{"compound": "Br6In2KSc", "space_group": "R3, no. 146", "system": "external pressure of 3 GPa", "method": "r2SCAN meta-GGA", "volume [Å³ per atom]": 30.3}